r2SCAN on HSE06 geometries gives Be on C's site in 4H-SiC (P63mc) (4H polytype, charge +1, spin 3/2, on the quasi-cubic site of C, about C3v symmetry, nucleus: Si with 4 C at 1.87 to 1.90 Å, 4.76 Å from the atom with the most spin, mean of 3 alike) (remark: this charge is never the stable one; the isotropic part lacks core polarization) a ²⁹Si isotropic hyperfine coupling constant of -5.36 MHz and a b(²⁹Si) (A∥ = a + 2b) of -1.16 MHz.